Computed values

According to r2SCAN+rVV10, ilmenite-type CuVO3 [R-3] has a theoretical band gap of 0.70 eV.